tetragonal NbPd$_{3}$Zn$_{2}$ in P4/mmm | N12 | density of states within about 0.4 eV of the Fermi energy 0.428 states/eV per atom
tetragonal Ti$_{6}$O$_{2}$N in P4$_{2}$/mnm | HSE | density of states within about 0.4 eV of the Fermi energy 0.407 states/eV per atom